r²SCAN+rVV10 predicts that the cubic barium fluoride (110)/cuprite cuprous oxide (110) interface, fit 2 has an ideal work of separation of 0.882 J/m^2, a minimum atom–atom distance between film and substrate of 1.88 Å and an interfacial dipole of -1.37 eV.
r²SCAN+rVV10 gives I-4 Ni3P(110) on P-3m1 Ag2BaS2(0001) a minimum atom–atom distance between film and substrate of 2.37 Å and an interfacial dipole of 0.544 eV.
r²SCAN+rVV10 predicts that the D022 NbGa3(101)/orthorhombic aluminum titanate (010) interface (remark: this method failed a lab check: work of separation) has an ideal work of separation of 1.11 J/m^2.
r²SCAN+rVV10 gives the β′-TaRu(110)/rhombohedral LaCuO2(01-12) interface a minimum atom–atom distance between film and substrate of 1.85 Å and an interfacial dipole of 1.82 eV.
r²SCAN+rVV10 gives the cubic rubidium telluride (110)/tetragonal copper gallium diselenide (101) interface an ideal work of separation of 0.585 J/m^2, a minimum atom–atom distance between film and substrate of 2.63 Å and an interfacial dipole of -2.54 eV.
r²SCAN+rVV10 gives the zinc-blende zinc telluride (110)/tetragonal CdZnTe2(112) [zincblende (110)] interface an ideal work of separation of 0.830 J/m^2, a minimum atom–atom distance between film and substrate of 2.64 Å and an interfacial dipole of 0.0178 eV.
In the lab, Cr on Si shows a Schottky barrier for electrons of 0.61 eV (300 K, n-type, approximate) and a Schottky barrier for holes of 0.5 eV (p-type Si). r²SCAN with HSE06 band edges gives Cr on Si(111) an E_c − E_F at the interface of 0.570 eV and an E_F − E_v at the interface of 0.549 eV.
r²SCAN+rVV10 predicts that the hexagonal vanadium phosphide (10-10)/hexagonal ruthenium(10-11) interface, fit 3 has an ideal work of separation of 4.35 J/m^2, a minimum atom–atom distance between film and substrate of 2.17 Å and a work function of the film minus that of the substrate of -0.114 eV.